Calculated properties

| Crystal | Symmetry | Case | Theory | Calculated E_g [eV] |
|---|---|---|---|---|
| RaBi2O6 | C2/m | - | PBEsol | 1.30 |
| CaLi2Br4 | C2/m | - | HSE06 | 5.93 |
| Cs2TcBr4I2 | I4/mmm | (100) surface, 15.5 Å film | HSE06 | 0.00 |
| Ti2NSb | P6_3/mmc | - | BEEF-vdW | 0.00 |